clean Ru(0001) surface, reaction RuO4 → RuO3* + O* at a full inhibitor layer of ethanol (bound by EtOH → C2H5O* + ½ H2; 5.7 per nm²), less one molecule per cell,, 1.57 nm² periodic slab, gas held at 10 Pa | transition-state theory on optB88-vdW//r2SCAN+rVV10 (remark: not checked against measurements; an unconfirmed saddle; other bonds change too; the adsorbed precursor is ionized, so this holds only at about one per cell; the inhibitors move aside, over an unknown barrier; with estimated vibrations) | log10 of the site-normalised net rate (s⁻¹) at 150 °C, parallel reactions not considered 4.3 | log10 of the site-normalised net rate (s⁻¹) at 250 °C, parallel reactions not considered 4.3 | log10 of the site-normalised net rate (s⁻¹) at 350 °C, parallel reactions not considered 4.2
bare W(110), MoOCl4 adsorbed on a full inhibitor layer of aniline (bound by aniline → C6H6N* + ½ H2; 2.0 per nm²), 1.48 nm² cell, gas at 10 Pa | transition-state theory on r2SCAN+rVV10 (remark: not checked against measurements; with estimated vibrations) | base-10 logarithm of the equilibrium fractional coverage of the intact adsorbate at 400 °C, without reactions 0.0
the aqueous conversion of [Co(C6H5O)(H2O)5]⁺ (octahedral, quartet, ligand bound by 1 phenolic O) to [Co(C6H5O)(H2O)4]⁺ (trigonal bipyramidal, quartet, ligand bound by 1 phenolic O), balanced by liquid water; ligand, in any protonation state: phenolate | PBE0-D3(BJ)/SMD//B3LYP-D4 with no outer waters (remark: not checked against measurements) | standard Gibbs free energy change at 25 °C 8.6 kJ/mol
a-In–Ga–Zn–O with cation ratio In:Ga:Zn = 3:1:2, O atom (of a hydroxyl; neighbours Ga at 1.91 Å (which has 4 O), Zn at 1.92 Å (4 O); H at 0.988 Å; 0.99 Å from the defect) at interstitial H (charge +1; as a hydroxyl; nearest metals Zn at 2.2 Å, Ga at 2.5 Å, Ga at 2.8 Å, Zn at 2.8 Å and In at 3.0 Å) | r2SCAN ΔSCF (remark: a learned potential made the glass; without the cell's charged background, about 0.2 eV higher per unit of positive charge) | O 1s core-level binding energy shift relative to the O average in the defect-free film 1.69 eV
wurtzite ZnO, Zn-site Na, defects of charge -1, no scattering by free electrons or holes, mean over crystal directions | PBEsol (partly with r2SCAN force constants) + T-matrix and Boltzmann transport (remark: the same calculation in r2SCAN missed its lab check on dopants that give free carriers; the defect's scattering is probably a little low) | lattice contribution to the thermal conductivity at 300 K with 1 × 10¹⁷ defects per cm³ 46.4 W/(m·K) | κL at 300 K with 1 × 10¹⁸ defects/cm³ 46.3 W/(m·K) | κph (T = 300 K, n_def = 1 × 10¹⁹ cm⁻³) 45.4 W/(m·K) | lattice contribution to the thermal conductivity at 300 K with 1 × 10²⁰ defects per cm³ 38.6 W/(m·K) | lattice thermal conductivity at 300 K for a defect concentration of 1 × 10²¹ cm⁻³ 19.5 W/(m·K)
rock salt-type Al₀.₇₅Sc₀.₂₅N:Ca,Zr (2.08% Ca, 2.08% Zr, relative to all cations), fully relaxed, single Al₃₄Sc₁₂ZrCaN₄₈ SQS | r2SCAN+rVV10 | volume/cation 18.58 Å3
Y vacancy on Al/Y-terminated D019 Al3Y(0001), ideal truncation of the bulk crystal | PBEsol (remark: not checked against measurements; its lowest form is Al vacancy plus Al on Y's site; this ideal face wouldn't be stable in equilibrium) | E_form^eff (T = 300 °C, vs. bulk crystal at exact stoichiometry) 1.06 eV
polar orthorhombic (Pca21) Hf0.25Zr0.75O2 with Ce on 3.12% of the cation sites, stress-free, one quasi-random Zr24Hf7CeO64 cell, uniform polarization reversal through the tetragonal structure | r2SCAN+rVV10 (remark: not checked against measurements) | energy barrier for polarization reversal 44.9 meV per formula unit | energy of the switched state relative to the initial state, with the dopant sites unchanged -0.1 meV per formula unit | Psp (half the switching charge along c) 52.6 μC cm⁻²
carbon-bridged OSG (SiCOH) with bridging CH₂:O = 1:3 (model Si₃₂C₁₆O₄₈H₃₂), one He atom | PBE0-D3(BJ) on r2SCAN+rVV10 geometries (remark: not checked against measurements; the glass is a bond-switching model) | E(host + gas) − E(host) − E(free gas) at the most stable site (median of 5 cells) -0.04 eV
In-Zn-O in the amorphous phase (In:Zn at. ratio 1:3), O atom (bonded to 2 In and 2 Zn; 3.28 Å from the defect) at an O vacancy (charge 0; the missing O was bonded to 1 In and 3 Zn; nearest metals Zn at 1.6 Å, Zn at 1.8 Å, In at 1.9 Å, Zn at 3.1 Å and Zn at 3.2 Å) | HSE06 on r2SCAN geometries (remark: such values missed their lab check; a learned potential made the glass; it may ionize in a larger cell) | nuclear quadrupole coupling constant C_Q of ¹⁷O 2.92 MHz
a-InGaZnO₄ (low density, 4.75 g/cc), O atom (neighbours Zn at 1.90 Å (which has 4 O), Zn at 1.93 Å (4 O), In at 2.08 Å (4 O)), quenched sample no. 3, free of defects, convolved with a 1 eV broadening function, energies calibrated on the observed peak of ZnO | LAK with a full core hole on r2SCAN geometries (remark: not checked against measurements; a learned potential made the glass) | peak absorption cross section at the oxygen K edge (1st peak out of 3) 0.92 Mb | oxygen K-edge photoabsorption cross section at peak 2 of 3 0.40 Mb | O K-edge XAS peak height (absolute cross section, 3rd of 3 peaks) 0.52 Mb
unsupported 6-cation-layer Hf₀.₅Zr₀.₅O₂ (110) slab cleaved from the tetragonal P42/nmc phase, indexed on a 3.6 × 3.6 × 5.2 Å cell, Hf and Zr in alternate planes, at +1.5% biaxial strain, bare, held to its symmetry | r2SCAN+rVV10 (remark: not checked against measurements; keeps its phase only while its symmetry is held) | ⟨dM–O⟩ for surface μ_2-O 2.06 Å | average Bader charge of 2-fold coordinated surface O -1.27 e | ⟨dM–O⟩ for surface μ_4-O 2.26 Å | average Bader charge of 4-fold coordinated surface O -1.35 e
gas-phase reaction WCl5 + HOSiH2OSiH2OH → W(OSiH2OSiH2OH)Cl4 + HCl, second reactant: a molecular model of a pair of neighbouring silanols; surface modeled: silica | ωB97X-D3(BJ) | length of the reacting W–Cl bond in the first reactant 2.30 Å | first-reactant Mayer bond order for the W–Cl bond that undergoes reaction 1.10 | first reactant's Hirshfeld charge on tungsten 0.51 e | H-O distance (shorter reacting bond in the second reactant) 0.96 Å | H-O Mayer bond order (shorter reacting bond in the second reactant) 0.94 | H-O distance (longer reacting bond in the second reactant) 0.97 Å
Mg in place of one Ta atom 0.8 Å below the Si-terminated TaSi2(10-12) surface | BEEF-vdW on rescaled rev-vdW-DF2 geometries (remark: the same calculation in rev-vdW-DF2 missed its lab check on pure metals) | ΔE_sub (Mg from Mg(s), Ta to Ta(s)) 0.99 eV | seg. energy (ref. like site at depth 4.2 Å, negative favors this site) -1.92 eV
MoSi2 in I4/mmm, dissolved Sn, rich limits set by the pure elements or spontaneous vacancies, ignoring other compounds | PBEsol on r2SCAN geometries (remark: the same calculation in r2SCAN missed its lab check; may not be converged with the cell's size; this route is in doubt) | Mo-rich equilibrium activation enthalpy of diffusion via V_Si, with its most stable site as the zero of energy 2.04 eV | Si-rich equilibrium activation enthalpy of diffusion via V_Si, with its most stable site as the zero of energy 2.94 eV
pristine (100) surface of TiN, tetrakis(dimethylamido)hafnium adsorbed on a full inhibitor layer of acetylacetone (enol) (bound by Hacac → C5H7O2* + ½ H2; 3.4 per nm²), less one molecule per cell,, 1.78 nm² supercell | rev-vdW-DF2//r2SCAN+rVV10 (remark: not checked against measurements) | energy change on adsorption of the intact molecule (negative if bound) -0.52 eV